Simulation summary

(100) ordered In0.6Al0.4P0.6As0.4 surface in Imm2, 8.2 Å film / SCAN+rVV10 / conduction band minimum below the vacuum level: 4.0 eV
MgCuAgTiS4 in I-4 / AM05 / max. Γ phonon freq. (computed cell): 415.9 cm^-1
NiTeO2 in P1 / r2SCAN / computed largest E_g near the Fermi energy: 0.395 eV / computed ε(lowest unoccupied) − ε(highest occupied): 0.395 eV
La2Cu2P3 in P-1, neutral vacancy on the copper sublattice (5-fold site), 28-atom cell / r2SCAN+SOC / DOS within ~0.4 eV of E_F: 0.365 states/eV per atom
Ca2AsI in R-3m, neutral interstitial fluorine, 28-atom cell, from the pure elements / SevenNet-l3i5 (machine-learned potential) / defect formation enthalpy ΔH_f: -3.6 eV
Ti2N2O in Cmc21, (010) surface, 9.0 Å film / PBEsol / ionization potential (IP): 4.7 eV
Y5Pt2Ag in I4/mcm / r2SCAN / DOS within ~0.4 eV of E_F: 0.963 states/eV per atom
(100) InAl2NP2 surface in Imm2, 5.6 Å film / PBEsol / computed minimum direct band gap: 1.044 eV